Sc-substituted polar orthorhombic HfO₂ with Sc on 12.5% of cation sites and 3.12% of the O sites vacant to compensate it, fully relaxed, one Hf₂₈Sc₄O₆₂ SQS, uniform shift-across (SA) switching path through Pbcm, O passing through the cation planes by HSE06 on r2SCAN+rVV10 geometries (remark: not checked against measurements) → ferroelectric switching barrier 185.7 meV per formula unit
H-terminated 4H-SiC(0001) (one H per surface Si atom), band of the bend of SiH bonded to three C (8 modes per cell) at the reacting site before the step Si-H* + SiMe3(NMe2) → Si-SiMe3* + HNMe2, slab model with a cell area of 1.0 nm² by r2SCAN+rVV10 → intensity-weighted ⟨ν̃_harm⟩ 785 cm^-1, harmonic vibrational frequency upon H-to-D isotopic substitution 585 cm^-1
a single Cu adatom on Rh(111) with a quarter monolayer of S by r2SCAN+rVV10 (remark: this method missed its lab check on metal adatoms; the program warned about an electronic state; the slab's magnetism may be an artefact; the added element's arrangement is assumed) → atomic adsorption energy with respect to the isolated atom (negative means binding) -3.445 eV
anatase TiO₂ (I4₁/amd), Sb incorporated on the Ti sublattice, energetically preferred configuration in each charge state by hybrid DFT (HSE06) (remark: not checked against measurements) → minimum principal component of the elastic dipole tensor, charge state +1, Fermi level at the valence band maximum (positive for expansion) 6.4 eV, middle eigenvalue of the elastic dipole tensor, charge state +1, E_F at the valence band maximum (positive for lattice expansion) 6.4 eV, largest principal value of the elastic dipole tensor in charge state +1 with the Fermi level at the VBM (positive for lattice expansion) 7.3 eV
substitutional fluorine impurity (F_O) in an amorphous oxide of In and Ga in the atomic ratio 2:1, O site with Ga–O = 1.83 Å and In–O = 2.03, 2.11 Å before defect formation by DD-PBE0 (remark: a learned potential made the glass; not checked against measurements; one site in one model) → reaction energy E_r for occupying the vacant O site from ½F₂ (charge state going from 0 to +1, electron chemical potential at the CBM, negative if downhill) -4.16 eV, reaction energy E_r for occupying the vacant O site from ½F₂ (charge state going from +2 to +1, electron chemical potential at the CBM, negative if downhill) -4.44 eV
monoclinic CoSb₂, crystal structure from r2SCAN, cell edges b, a, c in order of increasing length by DFT (r2SCAN) → resistivity × mean free path (constant MFP, based on direction-averaged conductivity) 139 ×10⁻¹⁶ Ω m²
12.3 F atoms/nm² at the interface between MnP-type NiSi(010) and MnP-type NiSi(010), stacking from bottom to top, close-packed rows parallel by LAK + Landauer transport (remark: the same calculation in r2SCAN missed its lab check on sharp joins of pure metals; an idealized interface) → resistance-area product 15.6 fΩ m², mean electron reflectivity 89.6 %, G/A (Landauer) 0.05737 ×10¹⁵ S/m²
the aqueous cleavage of the Ge-Si bond of GeH(SiH3)F-SiH3 (a cluster model of SiGe) by HF2⁻, 3 further explicit waters, etchant at 1 mol/L, associative path by B3LYP-D4/C-PCM (remark: this method missed its lab check; rough, as its top isn't a saddle; ωB97M-V's barriers for Ge and SiGe are far above those from measured etch rates) → G(top) − G(bottom) at 25 °C for the two points that set the ωB97M-V barrier 168.2 kJ/mol
clean GaAs(110), reaction Be (adatom) + Ga (top layer) → Be (top layer) + Ga (adatom) (an adatom's exchange into the top layer), 1.35 nm² cell by r2SCAN+rVV10 (remark: not checked against measurements) → forward reaction barrier, E_a,fwd 0.32 eV, E_a,rev 1.03 eV
amorphous Al₂O₃ bearing 7.2 OH groups per square nanometer, Cl atom (bonded to Si; Cl-Si 2.03 Å; one of 4 alike) of intact adsorbed Si2Cl6, coverage = 0.90/nm2 by HSE06 ΔSCF on r2SCAN+rVV10 geometries (remark: its lab check passed, but had no case like this; one small patch, and a learned potential made the glass; the surface is metastable, as it has a lower form; a bond of the surface opens) → Cl 2p3/2 XPS binding energy referred to the vacuum level of the surface before adsorption and calibrated to a single measured peak 204.80 eV
gas-phase abstraction Cu(iPr-amd) + OH → Cu(CH3CH(CH2)NC(CH3)NCH(CH3)CH3) + H2O, iPr-amd: N,N'-diisopropylacetamidinate by ωB97X-D3(BJ) → r(C–H) of the reacting bond in the first reactant 1.10 angstrom, BO_Mayer(C–H) of the reacting bond in reactant 1 0.97, Hirshfeld partial charge on the Cu atom of the first reactant 0.36 e, q_Hirshfeld(C) at the reaction site in the first reactant -0.13 e
low-density amorphous structure of InGaZnO₄ at 5.24 grams per cubic centimetre, O atom (bonded to 2 Ga and 1 Zn; 2.78 Å from the defect) at an O vacancy (charge +2; the missing O was bonded to 2 Ga and 1 Zn; nearest metals Ga at 2.2 Å, Zn at 2.3 Å, Ga at 2.6 Å, Zn at 3.0 Å and Ga at 3.3 Å) by LAK on r2SCAN geometries (remark: such values missed their lab check; a learned potential made the glass; the structure isn't a minimum in HSE06; includes a lasting rearrangement of the glass) → ¹⁷O quadrupolar coupling constant C_Q 5.40 MHz
hydroxylated monoclinic HfO₂ (-111) facet with 2.3 terminal OH and 2.3 μ-OH groups per nm², F atom (bonded to Mo, and to Hf of the surface; one of 3 alike) of intact adsorbed MoF6, coverage = 0.76/nm2 by PBEsol ΔSCF on r2SCAN+rVV10 geometries (remark: not checked against measurements; partly dissociated, with a bond stretched by over 18%) → F 1s core-level shift with respect to Mo-bound F in gaseous MoF₆ -3.11 eV
hydroxylated α-cristobalite SiO₂(101) with 4.9 single silanols per nm², reaction O-Hf(C5H5)(NMe2)2* → O-HfH(C5H5)(NMe2)* + MeN=CH2 (β-hydride elimination; following O-H* + HfCp(NMe2)3 → O-Hf(C5H5)(NMe2)2* + HNMe2; the grafted Hf is bonded to one O of the surface), 1.63 nm² simulation cell by transition-state theory on rev-vdW-DF2//r2SCAN+rVV10 (remark: not checked against measurements; a lower path may exist; the products lie above the transition state) → log10 of the rate constant in s⁻¹ at 100 °C -12.5, log10 of the rate constant in s⁻¹ at 200 °C -7.1, log10 of the rate constant in s⁻¹ at 300 °C -3.6, log10 of the rate constant in s⁻¹ at 400 °C -1.2
amorphous phase of In-Ga-Zn-O with 2:1:2 cation stoichiometry, In atom (bonded to 6 O; 3.34 Å from the defect) at an O vacancy holding one H (charge -1; as H on metal; the missing O was bonded to 3 In and 1 Ga; nearest metals Ga at 1.6 Å, In at 2.2 Å, In at 2.4 Å, In at 2.5 Å and Ga at 3.4 Å) by LAK on r2SCAN geometries (remark: such values missed their lab check, which had only other elements; a learned potential made the glass; the structure isn't a minimum in HSE06; it may ionize in a larger cell; metals trap two of the electrons, and in HSE06 such forms are almost never as stable as charge +1) → C_Q(¹¹⁵In) -64 MHz
clean (-111) facet of m-HfO₂, reaction Hf(hfac)4* + 4 H* (on O) → Hf vacancy holding 4 H + Hf(hfac)4(g) at a top Hf atom (originally bonded to 6 O), in-plane supercell area: 1.31 nm2 by r2SCAN+rVV10 (remark: not checked against measurements; a state may be metastable; crowded by its periodic images) → energy cost of releasing the etch product from the surface into the gas phase 3.81 eV